Simulation summary

Crystal; System; Functional; Remark; Result
Br-terminated Si(100)-(2×1) (one Br per dimer atom); one impact of a neutral 25 eV Ar atom, incident along the normal, aimed at a point 0.1 Å from the highest atom, which is Br, on a line that passes 0.10 Å from Br 2.1 Å above the top and 0.70 Å from Si at the top, slab at 0 K, depths below the host's highest atom, negative above it; r2SCAN molecular dynamics; one trajectory, not a mean; "kinetic energy of the projectile (at 1.2 fs) 25.01 eV; kinetic energy of the projectile (at 7.1 fs) 24.98 eV; kinetic energy of the projectile (at 13 fs) 24.33 eV; kinetic energy of the projectile (at 19.2 fs) 19.43 eV; kinetic energy of the projectile (at 26.8 fs) 1.68 eV; kinetic energy of the projectile (at 33.9 fs) 2.35 eV"
clean (100) surface of tungsten; one impact of a neutral 25 eV He atom, target at 0 K, bombarded at normal incidence, line of incidence 0.70 Å from W in the surface plane and 1.64 Å from W 1.5 Å beneath it, depth zero at the highest host atom, negative on the vacuum side; r2SCAN molecular dynamics; one trajectory, not a mean; "kinetic energy of the projectile (at 10.8 fs) 20.36 eV; kinetic energy of the projectile (at 12.8 fs) 21.50 eV; kinetic energy of the projectile (at 19 fs) 21.54 eV; kinetic energy of the projectile (at 25 fs) 22.19 eV; kinetic energy of the projectile (at 31.1 fs) 23.48 eV; kinetic energy of the projectile (at 36.9 fs) 23.88 eV"
clean (111) surface of platinum; one impact of a neutral 14.3 eV Xe atom, θi = 45° from the normal, impact parameters b1 = 0.44 Å and b2 = 1.89 Å (both top-layer Pt), Ts = 0 K, depth = 0 at the topmost host atom, negative above; r2SCAN molecular dynamics; one trajectory, not a mean; "kinetic energy of the projectile (at 91.1 fs) 6.06 eV; kinetic energy of the projectile (at 95.2 fs) 4.51 eV; kinetic energy of the projectile (at 142.1 fs) 5.38 eV; kinetic energy of the projectile (at 165.1 fs) 5.49 eV; kinetic energy of the projectile (at 188 fs) 5.49 eV; kinetic energy of the projectile (at 233.9 fs) 5.42 eV"